Computed values

RhMg<sub>2</sub>P (space group Fm-3m)
functional: DFT (r2SCAN)
heat of formation: -0.28 eV per atom

TbK<sub>3</sub>Cl<sub>6</sub> (space group R3)
functional: DFT (r2SCAN)
volume per atom: 32.9 Å3/atom

Mo<sub>3</sub>LiSe<sub>3</sub> (space group P6<sub>3</sub>/m)
functional: r²SCAN+rVV10
magnetic moment: 0.00 μB per atom

AgLa<sub>2</sub>SBr<sub>5</sub> (space group Cm), temperature: 300
functional: Boltzmann equation in r²SCAN
mean phonon thermal conductivity at 300 K calculated with the r2SCAN functional: 0.92 W/m·K
κ<sub>lat</sub> along the lowest-conductivity axis (T = 300 K, BTE, r²SCAN): 0.35 W/m·K
lattice thermal conductivity anisotropy ratio κ<sub>max</sub>/κ<sub>min</sub> at 300 K (BTE, r2SCAN): 3.98
mean relative phonon linewidth at 300 K (BTE, r2SCAN): 4.6 %
proportion of κ<sub>L</sub> due to wave-like phonon tunnelling at 300 K (Boltzmann equation, r2SCAN): 15 %

AgI (space group Cmcm)
functional: r²SCAN+rVV10
hole effective mass in the heaviest direction: 0.91 mₑ
splitting between the top two valence bands at the VBM: 0.51 eV
smallest vertical gap to the next band up among states near the conduction band edge: 0.87 eV
minimum VB1–VB2 splitting over states near the VBM: 0.13 eV

Y<sub>2</sub>Ce<sub>3</sub>O<sub>9</sub> (space group C2), treated as non-magnetic
functional: DFT (r2SCAN)
calculated electronic band gap: 2.37 eV

AcBr<sub>2</sub>Cl (space group Cmcm)
functional: r²SCAN+rVV10
density: 5.57 g/cc
energy relative to competing phases: 49 meV/atom
cohesive energy E<sub>c</sub>: 4.56 eV per atom

RhPS<sub>4</sub> (space group C2/m)
functional: r²SCAN+D4
static relative permittivity: 10.2

NaLiAs2Te4 (space group R-3m)
functional: DFT (r2SCAN)
electronic part of the relative permittivity (ε<sub>el</sub>): 18.32

KSn2H (space group P3m1)
functional: r²SCAN with spin-orbit coupling
valence-band-edge spin splitting calculated with r²SCAN: 0.000 meV
valence-band-edge Rashba constant calculated with r²SCAN: 0.00 eV Å
r2SCAN spin splitting at the conduction band minimum: 10 meV
r²SCAN conduction-band-edge Rashba constant: 0.90 eV Å
proportion of conduction band edge spin polarization along one axis, r2SCAN meta-GGA: 50 %

PtMg<sub>2</sub> (space group P4/nmm)
functional: DFT (r2SCAN)
solar-weighted absorptance of a planar surface: 29 %
plasmonic quality factor −ε<sub>1</sub>/ε<sub>2</sub> at 800 nm: 0.52
R at 800 nm: 69 %
light transmittance τ<sub>v</sub> of a layer of thickness 10 nm under daylight illumination: 26 %
ΔR between polarizations at 800 nm: 3 points
principal plasma energy ratio ħω_p,mid/ħω_p,max: 1

PdGaGe (space group F-43m)
functional: DFT (PBEsol)
ω<sub>log</sub>: 10.0 meV
London magnetic penetration depth of the defect-free crystal: 35 nm
ξ<sub>clean</sub>: 436 nm
superconducting gap variation over the Fermi surface: 45 %
λ⟨ω²⟩: 120 meV²

Bi<sub>2</sub>LiNaTe<sub>4</sub> (space group R-3m)
functional: r²SCAN, of the electrons alone, at long wavelengths
index of refraction (n): 3.582
Δn: 0.957

zinc-blende GaSb (space group F-43m)
functional: DFT (r2SCAN)
density: 5.52 g/cc
energy relative to competing phases: -235 meV/atom
cohesive energy E<sub>c</sub>: 2.93 eV per atom
lab value: density = 5610 kg/m³ (zincblende, 298 K), cohesive energy = 580 kJ/mol (zinc blende)

ZnHBr (space group P2<sub>1</sub>2<sub>1</sub>2<sub>1</sub>)
functional: r²SCAN+rVV10
heat of formation: -0.47 eV per atom

TiBaSe<sub>3</sub> (space group Cmc2<sub>1</sub>)
functional: r²SCAN+rVV10
density: 5.43 g/cc
energy relative to competing phases: -5 meV/atom
cohesive energy E<sub>c</sub>: 4.83 eV per atom
DOS at the Fermi level: 0.05 per eV per atom

Rb2(NO2)Cl (space group Amm2)
functional: DD-r²SCANH with spin-orbit coupling
calculated electronic band gap: 7.35 eV

VOBr (space group Pmmn)
functional: r²SCANh
E<sub>g</sub> (r2SCANh): 2.16 eV
difference between the direct and fundamental band gaps (r2SCANh): 0.08 eV

LiAlSb (space group P-3m1)
functional: hybrid DFT (HSE06)
calculated minimum direct band gap: 1.20 eV

SnTl<sub>2</sub>F<sub>6</sub> (space group Fm-3m)
functional: DFT (r2SCAN)
heat of formation: -2.43 eV per atom

Be<sub>2</sub>K<sub>2</sub>TeS<sub>4</sub> (space group Cmcm)
functional: r²SCAN+rVV10
density: 2.79 g/cc
energy relative to competing phases: 76 meV/atom
cohesive energy E<sub>c</sub>: 3.74 eV per atom

Zr3Pd4As4 (space group P-43m)
functional: r²SCAN+rVV10
lowest optic-mode frequency ω<sub>opt</sub>,min: 91 cm-1
max. Gamma-point phonon frequency (incl. LO/TO splitting): 241 cm-1

GaInSbSe<sub>2</sub> (space group R-3m)
functional: r²SCAN+rVV10
volume per atom: 28.8 Å3/atom

OsSbP (space group Pmn2<sub>1</sub>), temperature: 300
functional: Boltzmann equation in PET-MAD, on a structure that the potential relaxed and DFT didn't
average lattice thermal conductivity at 300 K from the Boltzmann transport equation with a machine-learned potential: 28.97 W/m·K
lattice thermal conductivity along the most conductive direction at 300 K from the Boltzmann transport equation with a machine-learned potential: 30.27 W/m·K
lowest directional lattice thermal conductivity at 300 K from the Boltzmann transport equation with a machine-learning interatomic potential: 26.46 W/m·K
max/min LTC anisotropy at 300 K (MLIP-BTE): 1.14
orientation-averaged phonon thermal conductivity at 300 K excluding phonon-isotope scattering (BTE with MLIP force constants): 30.11 W/m·K
phonon ⟨Γ/ω⟩ at 300 K (MLIP, BTE): 0.4 %